formula & symmetry & theory & result & measured \\
\hline
GdPb14NaTe24 & P1 & r2SCAN+rVV10 & density 7.55 g/cm³; energy above competing phases 89 meV/atom; cohesive energy 3.11 eV/atom & - \\
AlTb3Br3 & Pm-3m & r2SCAN+rVV10 & density 6.31 g/cm³; energy above competing phases 32 meV/atom; states at Fermi level 0.17 per eV per atom & - \\
Nb2TaBa2TlO10 & Cmcm & DFT-r2SCAN & mean surface energy of the equilibrium shape 0.44 J/m²; share of the equilibrium shape on its main form of face 69 %; flatness of the equilibrium shape 3.97; sphericity of the equilibrium shape 0.66; formation energy of a 5 nm particle -2.876 eV per atom & - \\
WZn3O6 & Pa-3 & r2SCAN+rVV10 & shear modulus 48 GPa; Young's modulus 128 GPa & - \\
Mo19Si5B16 & P-4m2 & DFT-r2SCAN & formation energy -0.51 eV/atom & - \\
forsterite (Mg2SiO4) & Pnma & r2SCAN+rVV10 & density 3.27 g/cm³; energy above competing phases -23 meV/atom; cohesive energy 5.95 eV/atom & density = 3.21 g/cm³ (forsterite, given as specific gravity) \\
Al2In4S9 & Cmc21 & DFT-HSE06 & calculated least direct gap 2.72 eV & - \\
LaY2S4 & Cmcm & DFT-r2SCAN & volume 24.1 Å³/atom & - \\
Lu3AsSe3 & I4132 & DFT-r2SCAN & density 7.67 g/cm³; energy above competing phases 6 meV/atom; cohesive energy 5.32 eV/atom & - \\
TaHfLaO6 & Pna21 & r2SCAN+rVV10 & volume 13.3 Å³/atom & - \\
In27As26I & F-43m & DFT-PBEsol & formation energy -0.17 eV/atom & - \\
Sr6Ge2OS(100) surface & P21/c & DFT-r2SCAN & surface energy 0.59 J/m2 & - \\